Simulation summary

Within LAK ΔSCF on r²SCAN geometries, an In atom (neighbours O at 2.14, 2.17, 2.22, 2.26 and 2.31 Å; H at 1.97 Å; nearest metal Zn at 3.02 Å; 1.97 Å from the defect) at an O vacancy holding one H (charge +1; as H on metal; the missing O was bonded to 2 In, 1 Ga and 1 Zn; nearest metals In at 2.1 Å, Zn at 2.2 Å, In at 2.2 Å, Ga at 2.5 Å and Zn at 3.0 Å) in amorphous In-Ga-Zn oxide (In:Ga:Zn = 2:1:1) (remark: not checked against measurements; a learned potential made the glass; without the cell's charged background, about 0.2 eV higher per unit of positive charge) is found to have an In 3d core-level shift (CLS) from the mean In binding energy in the pristine film of 0.28 eV. Within ωB97M-V/C-PCM//B3LYP-D4, the aqueous cleavage of the Si-O bond of Si(OH)-O at a bridgehead of the cage Si(OSiH2O)3SiH (a cluster model of SiO2) by water (neat H₂O, associative path, 3 added explicit H₂O) (remark: this method missed its lab check) is found to have a free energy of the pre-reaction complex with respect to the isolated reactants at 25 °C of 19.7 kJ/mol, a Gibbs free energy of the first transition state (Si-O bond formation) relative to the separated reactants at 25 °C of 56.6 kJ/mol, a ΔGIM relative to the sum of the isolated reactants (adduct intermediate, T = 25 °C) of 54.2 kJ/mol, a ΔG_TS2 (Si-O breaking + 3 H transfers, T = 25 °C, relative to the free reactants) of 104.6 kJ/mol and a Gibbs free energy of the product complex relative to the separated reactants at 25 °C of 19.7 kJ/mol. Within HSE06 on r²SCAN geometries, an O atom (bonded to 3 Ga at 1.87 to 1.96 Å) in amorphous Ga-Zn oxide (Ga:Zn = 5:1) (defect-free, quenched sample 1) (remark: such values missed their lab check; a learned potential made the glass) is found to have a ¹⁷O quadrupole coupling constant (C_Q) of 5.54 MHz. initially clean anatase TiO2(101) after adsorption of 7.8 HF/nm² (1.16 nm² slab cell) was studied in r²SCAN+rVV10 (remark: a rebuilt layer, which a real surface needn't reach), where its initial mean Bader charge of surface Ti later bonded to 1 added F equals 2.31 e, its q_Ti from Bader analysis, averaged over surface Ti with 1 bonded added F, after modification equals 2.40 e, its avg. Ti-O back bond length, surface before modification, intact bonds, surface Ti with 1 added F equals 1.956 angstrom and its ⟨d(Ti–O)⟩ of the intact back bonds after modification for surface Ti bonded to 1 of the added F atoms equals 1.950 angstrom. The reaction O-SiH2(NEt2)* → O-SiH3* + EtN=CHMe (β-hydride elimination; following O-H* + SiH2(NEt2)2 → O-SiH2(NEt2)* + HNEt2; the grafted Si is bonded to one O of the surface) on hydroxylated (101) surface of α-cristobalite SiO2, 4.9 OH nm⁻², all single silanols (in-plane supercell area 1.63 nm²) was studied in rev-vdW-DF2//r²SCAN+rVV10 (remark: not checked against measurements; a lower path may exist), where its forward reaction barrier, Ea,fwd equals 2.61 eV and its reverse activation energy from the adsorbed products equals 1.36 eV. Within HSE06 on r²SCAN geometries, an extra Mg atom in amorphous SiO2 with one OH group to six Si (mean over cells' lowest sites) (remark: not checked against measurements; the glass is a bond-switching model) is found to have an E(2+/0) - E_VBM of 4.27 eV. gaseous i-C3F7OCH3⁻ (doublet, in loosely held pieces, anion of: heptafluoroisopropyl methyl ether) was studied in ωB97X-D3(BJ), where its vibrational zero-point energy equals 1.956 eV. gaseous Ru(NH2)⁻ (triplet, anion of: amidoruthenium) was studied in ωB97M-V//ωB97X-D3(BJ) (remark: the singlet is spin-contaminated, so the true gap is probably about twice this; a ground state's spin is unsure; spin-contaminated), where its relative electronic energy of the singlet (triplet = 0) equals 0.49 eV. Within DFT (r2SCAN), a Zn atom (bonded to 4 O; 3.31 Å from the defect) at an O vacancy holding two H (charge 0; as two H on metals; the missing O was bonded to 1 Ga and 2 Zn; nearest metals Zn at 1.8 Å, Zn at 1.9 Å, Ga at 2.4 Å, Zn at 3.3 Å and Ga at 3.3 Å) in amorphous In-Ga-Zn oxide (In:Ga:Zn = 1:1:4) (remark: not checked against measurements; a learned potential made the glass; with the core hole its sign may differ) is found to have a ΔEB(Zn 1s, initial state) with respect to the pristine-film Zn average of 0.39 eV and an initial-state contribution to the Zn 1s binding energy shift, referenced to the same atom with no defect present of -0.13 eV. Within ωB97M-V//r²SCAN+rVV10 with a CCSD(T) cluster correction, the reaction H2(g) + Cl* → H* + HCl(g) (exchange with a surface group; the two bonds swap partners) at a surface Si atom on chlorine-passivated silicon (001) surface with 2×1 periodicity (in-plane supercell area 2.36 nm²) (remark: not checked against measurements) is found to have an adsorption energy prior to reaction, negative for binding of -0.04 eV, a ΔE_rxn from the separated reactants to the separated products of 0.70 eV, a product-complex energy relative to the separated reactants (products adsorbed, not yet desorbed) of 0.57 eV and a desorption energy of the gaseous product of 0.13 eV. Tetrakis(dimethylamido)hafnium adsorbed on a full inhibitor layer of methanesulfonic acid (bound by MeSO3H → CH3SO3* + ½ H2; 5.4 per nm²) on clean Cu(111) (in-plane cell area 1.48 nm²) was studied in rev-vdW-DF2//r²SCAN+rVV10 (remark: not checked against measurements; the reference layer relaxed to a lower form), where its molecular ΔE_ads (negative for binding) equals -0.54 eV. An In atom (bonded to 6 O and 1 H; to 6 O without the defect; 2.33 Å from the defect) at interstitial H (charge -1; as H on metal; nearest metals In at 1.9 Å, In at 2.3 Å, In at 2.7 Å, In at 3.2 Å and Ga at 3.4 Å) in amorphous indium-gallium oxide (1:1 In:Ga) was studied in DFT (r2SCAN) (remark: not checked against measurements; a learned potential made the glass; usually not the lowest form at this charge; without the cell's charged background, about 0.2 eV higher per unit of positive charge; with the core hole its sign may differ), where its ΔEB(In 1s, initial state) with respect to the pristine-film In average equals 0.20 eV and its initial-state contribution to the In 1s binding energy shift, referenced to the same atom with no defect present equals 0.26 eV. aqueous [Ta(C6H4O2)2(OH)(H2O)2] (pentagonal bipyramidal, singlet, ligand bound by 4 phenolic O; ligand, in any protonation state: catecholate) was studied in ωB97M-V/SMD//B3LYP-D4 with no outer waters, where its highest occupied molecular orbital (HOMO) energy equals -7.909 eV, its E(LUMO) (may correspond to a diffuse state) equals 0.672 eV, its continuum-model energy of solvation equals -156.1 kJ/mol and its electric dipole moment (μ) equals 12.10 D. the Kr + Re system (two neutral atoms in free space) (head-on impact, CM-frame energies, lowest electronic state obtained) was studied in scalar-relativistic Hartree-Fock (remark: not checked against measurements), where its distance of closest approach at 300 eV equals 0.940 angstrom, its distance of closest approach at 1000 eV equals 0.690 angstrom and its distance of closest approach at 3000 eV equals 0.509 angstrom. Within LAK + Boltzmann transport, hcp Ru(11-20) roughened by a compact island of about half a monolayer of its own atoms (80 Å² surface cell) (remark: the same calculation in r2SCAN missed its lab check) is found to have a complement of the specularity parameter, 1 - p (0 for specular scattering) of 0.773, a surface-scattering contribution to the resistivity–thickness product per surface, thick-film limit, averaged over current directions of 5.93 μΩ cm nm, a thickness-normalized surface resistivity contribution, Δρ·t per surface, thick film, [0001] current direction of 3.42 μΩ cm nm and a thickness-normalized surface resistivity contribution, Δρ·t per surface, thick film, [1-100] current direction of 8.44 μΩ cm nm. Within r²SCAN+rVV10, polar orthorhombic (Pca21) Hf0.5Zr0.5O2 with Gd on 6.25% of the cation sites and compensating vacancies on 1.56% of the O sites ((111) film at -3% biaxial strain, one quasi-random Hf15Zr15Gd2O63 cell, uniform polarization reversal with the polar and spacer layers swapping roles) is found to have an average relative displacement of anions and cations on polarization reversal of 0.569 angstrom and an effective anion charge averaged over the switching path of -1.97 e. Within RPBE//r²SCAN+rVV10, the removal of one surface atom as IrCl(g) on Cl-covered Ir(111) at a coverage of 7.9 Cl atoms/nm², starting from the clean surface (0.76 nm² slab cell) (remark: not checked against measurements; an upper bound) is found to have an E_rem, lowest value among the sites found, any ligands sourced from the surface of 5.09 eV. The etch step *Hf + *OH + HBr(g) → *Hf-Br + H2O(g) (HBr turning OH into H2O) on aminated monoclinic HfO2(001) with 3.8 nm⁻² of bridging NH2 and 3.8 nm⁻² of bridging OH (1.06 nm² slab cell) was studied in rev-vdW-DF2//r²SCAN+rVV10 (remark: not checked against measurements; a lower path may exist; other bonds change too; the surface is metastable, as it has a lower form), where its reverse activation energy from the adsorbed products equals 1.10 eV and its highest overall barrier between any state and a later state, with the desorption step counted equals 2.01 eV. In in place of one Mo atom 2.3 Å below the stepped Mo(321) surface was studied in rev-vdW-DF2, where its height of In relative to the top atomic plane of the clean surface equals -2.32 angstrom, its In offset from the lattice site equals 0.03 angstrom, its distance from the indium atom to its nearest molybdenum neighbor equals 2.78 angstrom, its Bader effective charge of In equals 0.05 e and its largest atomic displacement in the host lattice equals 0.32 angstrom. Within hybrid DFT (HSE06), a hydrogen–vacancy defect pair (H(i)–Vac(Si)) in zinc blende SiGe (an ordered alloy, charge -1, spin 1, about C3v symmetry, nucleus: Ge with 4 Si at 2.40 Å, 4.06 Å from the atom with the most spin, mean of 3 alike) is found to have a spin density integrated over the atom's Voronoi cell of 0.024 electrons, a s-orbital spin population in the atom's PAW sphere of 0.002 electrons, a p-projected spin magnetization within the atom's PAW sphere of 0.013 electrons and a d-orbital spin population in the atom's PAW sphere of 0.001 electrons. Al(OiPr)3 adsorbed on hydroxylated α-Al2O3(0001), with 15.3 bridging OH per nm² (coverage 0.73 per nm², intact) was studied in r²SCAN+rVV10, where its slab deformation energy equals 0.61 eV, its deformation energy of the adsorbate equals 1.07 eV, its interaction term of the adsorption energy, with adsorbate and surface in their deformed geometries equals -4.68 eV and its change in nonlocal dispersion energy on adsorption equals -0.78 eV. vacancy-compensated Mn-doped Pca2₁ Hf0.5Zr0.5O2, Mn on 3.12% of cation sites and vacancies on 1.56% of O sites (cell and ions relaxed to zero stress, single Zr16Hf15MnO63 SQS cell) was studied in r²SCAN+rVV10, where its ECN(O) equals 3.4 and its mean bond length at O sites equals 2.135 angstrom. the HfOF + F channel of gas-phase HfOF2 dissociation was studied in PBE0-D3(BJ)//ωB97X-D3(BJ) (remark: not checked against measurements), where its bond dissociation energy at 0 K equals 6.15 eV. Within LDA on r²SCAN geometries, the three-layer twin on (111) in AlAs (space group F-43m) (for the two interfaces together) is found to have a change in electron potential energy across the fault in the direction of the cation face of 0.045 eV.